First-principles data

Crystal & Space group & Method & Remark & Result \\
\hline
Y2Ag2Al3 & C2/m & r2SCAN meta-GGA & - & real permittivity ε′ at 633 nm -4.2; dielectric loss factor ε″ at 633 nm wavelength 17 \\
Ag2 Ga1 Sc1 Se4 & #82 & r2SCAN+rVV10 & - & VB1–VB2 splitting 0.14 eV \\
ZrTaNb3 & Cmcm & r2SCAN meta-GGA & - & Im ε$_{inter}$ at ħω = 0.5 eV 117; Im ε$_{inter}$ at ħω = 0.75 eV 40; Im ε$_{inter}$ at ħω = 1 eV 24; Im ε$_{inter}$ at ħω = 1.25 eV 19; Im ε$_{inter}$ at ħω = 1.5 eV 14; Im ε$_{inter}$ at ħω = 2 eV 11 \\
Cl2 I4 Rb2 V1 & #12 & r2SCAN+U+rVV10 & - & V/N 35 Å3/atom \\
Ca3 Ir1 N3 & #176 & r2SCAN meta-GGA & - & Ca 3d partial density of states at the Fermi level per eV per Ca atom 0.26; Ir 5d partial density of states at the Fermi level per eV per Ir atom 1.00; N 2p partial density of states at the Fermi level per eV per N atom 0.44 \\
C$_{5}$H$_{6}$O$_{6}$U & #14 & r2SCAN+rVV10 & - & zz component of the U electric-field-gradient tensor in its principal axis system 104 ×10²¹ V/m²; η$_{Q}$(U) 0.03 \\
Au1 Sn2 & #166 & r2SCAN meta-GGA & - & ω$_{p}$ 7.43 eV; RMS Fermi velocity 11.3 ×10⁵ m/s; electrical resistivity times electron MFP 10.8 ×10⁻¹⁶ Ω m²; lowest plasma frequency ω$_{p}$ 6.49 eV; maximum Drude plasma frequency 7.86 eV; electrical resistivity times electron mean free path (ρ·λ) for transport along the best axis 9.89 ×10⁻¹⁶ Ω m² \\
C$_{10}$H$_{10}$AuCl$_{5}$N$_{2}$ & #72 & r2SCAN+rVV10 & - & electron occupation of the 2p subshell per nitrogen atom 3.4; mean energy of the filled nitrogen 2p states measured from the valence band edge -6.54 eV; electron occupation of the 1s subshell per hydrogen atom 0.6; mean energy of the filled hydrogen 1s states measured from the valence band edge -6.08 eV; electron occupation of the 5d subshell per gold atom 9.0; mean energy of the filled gold 5d states measured from the valence band edge -3.59 eV \\
Ga2 N2 Ti3 V1 & #156 & r2SCAN meta-GGA & - & ρλ along the worst axis 53.3 ×10⁻¹⁶ Ω m² \\
Ge2 Ti2 W1 & #127 & r2SCAN meta-GGA & metallic, and in good metals electrons carry most of the heat & B/G 2.01; speed of longitudinal sound waves 5.69 km/s; transverse sound velocity 3.11 km/s; Debye sound velocity v$_{D}$ 3.47 km/s; T$_{Debye}$ 414 K; κ$_{min}$ 1.1 W/m·K \\
Sc1 Sn2 Zn2 & #63 & r2SCAN meta-GGA & - & reflectance dip wavelength 680 nm; minimum reflectance of the dip 62 % \\
I6 Mn1 Na1 Tl1 & #149 & HSE06 hybrid DFT & - & computed band gap 0.2 eV \\
Ag5 F12 Y2 & #12 & r2SCAN meta-GGA & - & energy above the ground-state hull 125 meV per atom; atomisation energy per atom 4.21 eV atom⁻¹; theoretical density 5.25 g/cc \\
Br6 Cs1 Sn1 Ti1 & #5 & r2SCAN+U+rVV10 & - & Ti local moment 0.88 μ_B \\
Mo1 Nb1 Ta2 & #123 & r2SCAN meta-GGA & - & density of states at the Fermi energy including spin-orbit interaction 1.13 per eV per atom \\
Ba1 S6 Sn2 Zn1 & #15 & r2SCAN+rVV10 & - & energy above the ground-state hull 91 meV per atom; atomisation energy per atom 3.88 eV atom⁻¹; theoretical density 4.09 g/cc; ΔE$_{f}$ with SOC -0.943 eV atom⁻¹ \\
Ag1 La6 Rh3 & #11 & r2SCAN meta-GGA & - & La 5d partial density of states at the Fermi level per eV per La atom 0.67; La 4f partial density of states at the Fermi level per eV per La atom 0.061; Rh 4d partial density of states at the Fermi level per eV per Rh atom 0.10; Ag 4d partial density of states at the Fermi level per eV per Ag atom 0.027 \\
C3 N1 Ta6 & #146 & r2SCAN meta-GGA & - & Ta 5d partial density of states at the Fermi level per eV per Ta atom 0.61; C 2p partial density of states at the Fermi level per eV per C atom 0.16; N 2p partial density of states at the Fermi level per eV per N atom 0.14 \\
Cl7 Dy2 K1 & #14 & r2SCAN+rVV10 & - & CB effective mass m$_{e}$* at 5° from the a* direction 1.5 m_0; m$_{e}$* along b 2.2 m_0; electron effective mass at 5° from the c axis 3.4 m_0 \\
KFeF4 & Cmcm & r2SCAN+U & - & G-modulus 25.6 GPa; elastic modulus 65.5 GPa; Poisson's ratio 0.28; theoretical density 3.10 g/cc; bulk modulus (K) 43.9 GPa; universal anisotropy 2.1 \\
N8 Ta1 Ti7 & #225 & r2SCAN meta-GGA & - & electron occupation of the 3d subshell per titanium atom 2.5; occupied Ti 3d band center relative to the Fermi level -4.04 eV; electron occupation of the 5d subshell per tantalum atom 3.1; occupied Ta 5d band center relative to the Fermi level -5.12 eV; electron occupation of the 2p subshell per nitrogen atom 4.2; occupied N 2p band center relative to the Fermi level -5.77 eV \\
CaV$_{2}$O$_{6}$·4H$_{2}$O & #2 & r2SCAN shifted to the HSE06 gap & - & direct absorption onset at α = 1 μm⁻¹ 4.72 eV; computed E$_{onset}$ − E$_{g}$ 0.14 eV; direct absorption onset at α = 10 μm⁻¹ 4.73 eV; coefficient of direct absorption for 589 nm light 0.00 per μm; maximum theoretical PV efficiency for a 0.5-micrometer-thick absorber (direct absorption only) 0.0 % \\
Al1 Au2 Ba1 Sn1 & #129 & r2SCAN meta-GGA & - & theoretical density 9.19 g/cc \\
Na3Li3HgBr8 & R-3m & r2SCAN+rVV10 & - & formation energy -1.5 eV atom⁻¹ \\